Simulation summary

Q: What does DFT (r2SCAN) give for an O atom (bonded to 1 In, 1 Ga and 1 Zn; 2.83 Å from the defect) at an O vacancy holding one H (charge +1; as H on metal; the missing O was bonded to 2 Ga and 1 Zn; nearest metals Ga at 1.7 Å, Ga at 1.8 Å, Zn at 3.4 Å, Ga at 3.9 Å and In at 3.9 Å) in a-InGaZnO4 at a low density of 5.24 g/cm³ (remark: such values missed their lab check; a learned potential made the glass)?
A: The ¹⁷O quadrupolar coupling constant C_Q is 5.40 MHz and the EFG asymmetry parameter η is 0.50.

Q: What does DFT (r2SCAN) give for an O atom (bonded to 1 In and 3 Ga; 3.34 Å from the defect) at interstitial H (charge +1; as a hydroxyl; nearest metals Ga at 2.3 Å, Zn at 2.4 Å, Ga at 2.5 Å, Ga at 2.9 Å and In at 3.3 Å) in amorphous In-Ga-Zn oxide (In:Ga:Zn = 2:1:2) (remark: such values missed their lab check; a learned potential made the glass; includes a lasting rearrangement of the glass)?
A: The ¹⁷O quadrupolar coupling constant C_Q is -2.29 MHz and the EFG asymmetry parameter η is 0.38.

Q: What does DFT (r2SCAN) give for an O atom (bonded to 1 Ga and 2 Zn; 3.74 Å from the defect) at interstitial H (charge -1; as a hydroxyl; nearest metals Zn at 2.4 Å, Ga at 2.5 Å, In at 2.6 Å, In at 2.7 Å and In at 2.8 Å) in amorphous In-Ga-Zn oxide (In:Ga:Zn = 5:1:3) (remark: such values missed their lab check; a learned potential made the glass; metals trap two of the electrons, and in HSE06 such forms are almost never as stable as charge +1)?
A: The ¹⁷O quadrupolar coupling constant C_Q is 5.36 MHz and the EFG asymmetry parameter η is 0.65.

Q: What does HSE06 on r2SCAN geometries give for an O atom (bonded to 4 In; to 3 In without the defect; 2.98 Å from the defect) at interstitial H (charge -1; as H on metal; nearest metals In at 1.8 Å, In at 1.9 Å, Ga at 3.1 Å, In at 3.2 Å and In at 3.4 Å) in amorphous InGaO_x (In/Ga = 3/1) (remark: such values missed their lab check; a learned potential made the glass; usually not the lowest form at this charge; includes a lasting rearrangement of the glass)?
A: The ¹⁷O quadrupolar coupling constant C_Q is 4.24 MHz.

Q: What does DFT (r2SCAN) give for an O atom (bonded to 3 In; 3.52 Å from the defect) at interstitial H (charge -1; as H on metal; nearest metals In at 1.9 Å, In at 2.0 Å, In at 2.7 Å, In at 2.9 Å and In at 3.4 Å) in amorphous InZnO_x (In/Zn = 5/1) (remark: such values missed their lab check; a learned potential made the glass; usually not the lowest form at this charge; includes a lasting rearrangement of the glass)?
A: The ¹⁷O quadrupolar coupling constant C_Q is 3.33 MHz and the EFG asymmetry parameter η is 0.42.

Q: What does DFT (r2SCAN) give for an O atom (bonded to 4 In; 3.88 Å from the defect) at an O vacancy holding two H (charge +2; as one H on metal and a hydroxyl; the missing O was bonded to 4 In; nearest metals In at 2.1 Å, In at 2.3 Å, In at 2.6 Å, In at 2.6 Å and In at 3.3 Å) in a-InGaZnO (In:Ga:Zn = 4:2:3) (remark: such values missed their lab check; a learned potential made the glass)?
A: The ¹⁷O quadrupolar coupling constant C_Q is 3.26 MHz and the EFG asymmetry parameter η is 0.65.

Q: What does HSE06 on r2SCAN geometries give for an O atom (bonded to 2 In, 1 Ga and 1 Zn at 1.83 to 2.31 Å) in a-InGaZnO (In:Ga:Zn = 2:1:1) (defect-free quenched configuration #3) (remark: such values missed their lab check; a learned potential made the glass)?
A: The ¹⁷O quadrupolar coupling constant C_Q is 3.19 MHz.

Task: estimate the LAK on r2SCAN geometries result for an O atom (bonded to 4 Zn; 2.95 Å from the defect) at interstitial H (charge +1; as a hydroxyl; nearest metals Ga at 2.5 Å, Zn at 2.5 Å, Zn at 2.6 Å, Zn at 2.7 Å and In at 2.8 Å) in a-InGaZnO (In:Ga:Zn = 1:1:4) (remark: such values missed their lab check; a learned potential made the glass).
Answer: ¹⁷O quadrupolar coupling constant C_Q 2.72 MHz

Task: estimate the DFT (r2SCAN) result for an O atom (bonded to 2 In and 1 Ga at 1.84 to 2.15 Å) in a-InGaZnO (In:Ga:Zn = 3:1:2) (defect-free quenched configuration #7) (remark: such values missed their lab check; a learned potential made the glass).
Answer: ¹⁷O quadrupolar coupling constant C_Q 3.57 MHz and EFG asymmetry parameter η 0.45

Q: What does DFT (r2SCAN) give for an O atom (bonded to 1 In and 3 Zn; 2.86 Å from the defect) at an O vacancy holding one H (charge +1; as H on metal; the missing O was bonded to 4 Zn; nearest metals Zn at 2.0 Å, Zn at 2.1 Å, Zn at 2.2 Å, Zn at 2.6 Å and Zn at 3.6 Å) in amorphous InZnO_x (In/Zn = 1/5) (remark: such values missed their lab check; a learned potential made the glass; includes a lasting rearrangement of the glass)?
A: The ¹⁷O quadrupolar coupling constant C_Q is -2.30 MHz and the EFG asymmetry parameter η is 0.85.

Task: estimate the DFT (r2SCAN) result for an O atom (bonded to 2 Ga and 2 Zn at 1.90 to 2.14 Å) in a-InGaZnO (In:Ga:Zn = 1:3:2) (defect-free quenched configuration #1) (remark: such values missed their lab check; a learned potential made the glass).
Answer: ¹⁷O quadrupolar coupling constant C_Q -3.04 MHz and EFG asymmetry parameter η 0.89

Task: estimate the LAK on r2SCAN geometries result for an O atom (bonded to 1 In, 1 Ga and 1 Zn; 2.71 Å from the defect) at interstitial H (charge +1; as a hydroxyl; nearest metals Zn at 2.5 Å, In at 2.5 Å, Zn at 2.8 Å, In at 2.8 Å and Zn at 2.8 Å) in a-InGaZnO (In:Ga:Zn = 1:3:6) (remark: such values missed their lab check; a learned potential made the glass).
Answer: ¹⁷O quadrupolar coupling constant C_Q 4.07 MHz